Calculations on aqueous-phase rupture of the Si–H bond of Si(OH)3-H by the HF2⁻ anion, with the NH4⁺ cation (3 extra explicit H2O, [preassociated etchant] = 1 M, associative mechanism) with ωB97M-V/SMD//B3LYP-D4 (remark: this method missed its lab check) yield a ΔE‡_elec(gas) contribution to ΔG‡ (25 °C) of -21.3 kJ mol⁻¹, an implicit solvation term in ΔG‡ (25 °C) of 22.9 kJ mol⁻¹, a zero-point correction to the Gibbs free energy barrier at 25 °C of 5.8 kJ mol⁻¹, a thermal correction to ΔH‡ at 25 °C (ZPE not included) of -2.9 kJ mol⁻¹ and an entropic component of the activation free energy (−TΔS, 25 °C) of 56.5 kJ mol⁻¹.